DFT results

When In₂O₆ScV (space group R3, no. 146) is calculated with r²SCAN+U, the rms atomic displacement of scandium per Cartesian direction at 298 K is 0.067 Å, the rms atomic displacement of indium per Cartesian direction at 298 K is 0.067 Å, the rms atomic displacement of vanadium per Cartesian direction at 298 K is 0.063 Å and the rms atomic displacement of oxygen per Cartesian direction at 298 K is 0.077 Å.
We ran DFT (r2SCAN) on BaLu₂O₄ (space group Cmcm, no. 63) and found that its rms atomic displacement of barium per Cartesian direction at 298 K is 0.078 Å, its rms atomic displacement of lutetium per Cartesian direction at 298 K is 0.068 Å and its rms atomic displacement of oxygen per Cartesian direction at 298 K is 0.080 Å.
When LiN₄ReSr₂ (space group P2₁/m, no. 11) is calculated with DFT (r2SCAN), the rms atomic displacement of lithium per Cartesian direction at 298 K is 0.115 Å, the rms atomic displacement of strontium per Cartesian direction at 298 K is 0.088 Å, the rms atomic displacement of rhenium per Cartesian direction at 298 K is 0.064 Å and the rms atomic displacement of nitrogen per Cartesian direction at 298 K is 0.093 Å.
When RbCrUO₆(OH)·H₂O (space group P2₁/c, no. 14) is calculated with DFT (r2SCAN), the rms atomic displacement of rubidium per Cartesian direction at 298 K is 0.183 Å, the rms atomic displacement of chromium per Cartesian direction at 298 K is 0.120 Å, the rms atomic displacement of uranium per Cartesian direction at 298 K is 0.115 Å, the rms atomic displacement of oxygen per Cartesian direction at 298 K is 0.162 Å and the rms atomic displacement of hydrogen per Cartesian direction at 298 K is 0.214 Å.
When Sr6CdZr(BO3)6 (space group R-3) is calculated with DFT (r2SCAN), the rms atomic displacement of strontium per Cartesian direction at 298 K is 0.092 Å, the rms atomic displacement of cadmium per Cartesian direction at 298 K is 0.085 Å, the rms atomic displacement of zirconium per Cartesian direction at 298 K is 0.069 Å, the rms atomic displacement of boron per Cartesian direction at 298 K is 0.082 Å and the rms atomic displacement of oxygen per Cartesian direction at 298 K is 0.099 Å.
When GaLiMoRu (space group F4̄3m, no. 216) is calculated with DFT (r2SCAN), the rms atomic displacement of lithium per Cartesian direction at 298 K is 0.096 Å, the rms atomic displacement of molybdenum per Cartesian direction at 298 K is 0.057 Å, the rms atomic displacement of ruthenium per Cartesian direction at 298 K is 0.059 Å and the rms atomic displacement of gallium per Cartesian direction at 298 K is 0.070 Å.
When Br₂Cu (space group C2/m, no. 12) is calculated with r²SCAN+rVV10, the rms atomic displacement of copper per Cartesian direction at 298 K is 0.156 Å and the rms atomic displacement of bromine per Cartesian direction at 298 K is 0.144 Å.
We ran DFT (r2SCAN) on wurtz-stannite AgCd₂GaS₄ and found that its rms atomic displacement of silver per Cartesian direction at 298 K is 0.171 Å, its rms atomic displacement of cadmium per Cartesian direction at 298 K is 0.134 Å, its rms atomic displacement of gallium per Cartesian direction at 298 K is 0.108 Å and its rms atomic displacement of sulfur per Cartesian direction at 298 K is 0.117 Å.
When AlLa₃S₇Zn (space group P6₃, no. 173) is calculated with DFT (r2SCAN), the rms atomic displacement of lanthanum per Cartesian direction at 298 K is 0.092 Å, the rms atomic displacement of zinc per Cartesian direction at 298 K is 0.116 Å, the rms atomic displacement of aluminum per Cartesian direction at 298 K is 0.091 Å and the rms atomic displacement of sulfur per Cartesian direction at 298 K is 0.097 Å.
We ran DFT (r2SCAN) on CuRhF6 (space group R-3) and found that its rms atomic displacement of copper per Cartesian direction at 298 K is 0.077 Å, its rms atomic displacement of rhodium per Cartesian direction at 298 K is 0.072 Å and its rms atomic displacement of fluorine per Cartesian direction at 298 K is 0.101 Å.
When MoCoB (space group Pnma) is calculated with DFT (r2SCAN), the rms atomic displacement of molybdenum per Cartesian direction at 298 K is 0.048 Å, the rms atomic displacement of cobalt per Cartesian direction at 298 K is 0.051 Å and the rms atomic displacement of boron per Cartesian direction at 298 K is 0.066 Å.
When B₂O₆S (space group Ibam, no. 72) is calculated with DFT (r2SCAN), the rms atomic displacement of boron per Cartesian direction at 298 K is 0.080 Å, the rms atomic displacement of sulfur per Cartesian direction at 298 K is 0.068 Å and the rms atomic displacement of oxygen per Cartesian direction at 298 K is 0.087 Å.
When HfTeSe (space group C2/m) is calculated with r²SCAN+rVV10, the rms atomic displacement of hafnium per Cartesian direction at 298 K is 0.099 Å, the rms atomic displacement of tellurium per Cartesian direction at 298 K is 0.095 Å and the rms atomic displacement of selenium per Cartesian direction at 298 K is 0.094 Å.
When Ba₂O₅Re (space group Pnma, no. 62) is calculated with DFT (r2SCAN), the rms atomic displacement of barium per Cartesian direction at 298 K is 0.092 Å, the rms atomic displacement of rhenium per Cartesian direction at 298 K is 0.067 Å and the rms atomic displacement of oxygen per Cartesian direction at 298 K is 0.108 Å.
When F₇PbSb (space group P1̄, no. 2) is calculated with r²SCAN+rVV10, the rms atomic displacement of lead per Cartesian direction at 298 K is 0.129 Å, the rms atomic displacement of antimony per Cartesian direction at 298 K is 0.097 Å and the rms atomic displacement of fluorine per Cartesian direction at 298 K is 0.133 Å.
We ran r²SCAN+U on CrF₆Ga (space group R3̄, no. 148) and found that its rms atomic displacement of gallium per Cartesian direction at 298 K is 0.070 Å, its rms atomic displacement of chromium per Cartesian direction at 298 K is 0.068 Å and its rms atomic displacement of fluorine per Cartesian direction at 298 K is 0.097 Å.
When SrYAgTe3 (space group Pnma) is calculated with r²SCAN+rVV10, the rms atomic displacement of silver per Cartesian direction at 298 K is 0.140 Å, the rms atomic displacement of strontium per Cartesian direction at 298 K is 0.123 Å, the rms atomic displacement of yttrium per Cartesian direction at 298 K is 0.104 Å and the rms atomic displacement of tellurium per Cartesian direction at 298 K is 0.108 Å.
We ran r²SCAN+U on F₅FeSr (space group C2/c, no. 15) and found that its rms atomic displacement of strontium per Cartesian direction at 298 K is 0.093 Å, its rms atomic displacement of iron per Cartesian direction at 298 K is 0.087 Å and its rms atomic displacement of fluorine per Cartesian direction at 298 K is 0.161 Å.
We ran DFT (r2SCAN) on Gd₃O₆Y (space group R3̄, no. 148) and found that its rms atomic displacement of gadolinium per Cartesian direction at 298 K is 0.065 Å, its rms atomic displacement of yttrium per Cartesian direction at 298 K is 0.066 Å and its rms atomic displacement of oxygen per Cartesian direction at 298 K is 0.080 Å.
When FeIn₂Se₄ (space group I4̄2m, no. 121) is calculated with r²SCAN+rVV10, the rms atomic displacement of iron per Cartesian direction at 298 K is 0.125 Å, the rms atomic displacement of indium per Cartesian direction at 298 K is 0.117 Å and the rms atomic displacement of selenium per Cartesian direction at 298 K is 0.119 Å.
We ran DFT (r2SCAN) on Cu3Si (space group I4/mmm) and found that its rms atomic displacement of copper per Cartesian direction at 298 K is 0.083 Å and its rms atomic displacement of silicon per Cartesian direction at 298 K is 0.079 Å.
We ran DFT (r2SCAN) on BaO₈P₂Pd (space group R3̄, no. 148) and found that its rms atomic displacement of barium per Cartesian direction at 298 K is 0.099 Å, its rms atomic displacement of palladium per Cartesian direction at 298 K is 0.060 Å, its rms atomic displacement of phosphorus per Cartesian direction at 298 K is 0.067 Å and its rms atomic displacement of oxygen per Cartesian direction at 298 K is 0.091 Å.
We ran r²SCAN+rVV10 on laitakarite (Bi₄Se₃) (space group R3̄m, no. 166) and found that its rms atomic displacement of bismuth per Cartesian direction at 298 K is 0.124 Å and its rms atomic displacement of selenium per Cartesian direction at 298 K is 0.107 Å.
We ran DFT (r2SCAN) on ordered GaAs₀.₇₅P₀.₂₅ (space group P4̄3m, no. 215) and found that its rms atomic displacement of gallium per Cartesian direction at 298 K is 0.088 Å, its rms atomic displacement of arsenic per Cartesian direction at 298 K is 0.081 Å and its rms atomic displacement of phosphorus per Cartesian direction at 298 K is 0.081 Å.